DFT results

gaseous [MgF2]2, name: magnesium difluoride dimer
functional: binary-encounter-Bethe (BEB) theory on Hartree-Fock orbitals with an ωB97M-V threshold
remark: not checked against measurements; its ionization threshold is unsure
peak total electron-impact ionization cross section: 7.92 Å²
electron energy at the peak of the ionization cross section: 107 eV

one Li atom on free-standing monolayer h-BN with a 21.8° tilt boundary of pentagons and heptagons, with N-N bonds, at its deepest site
functional: r2SCAN+rVV10
height above the sheet's mid-plane: -2.01 Å
Bader charge of Li: 0.91 e
Hirshfeld moment of Li: 0.01 μB
net spin moment: 1 μB
shortest Li-N distance: 1.87 Å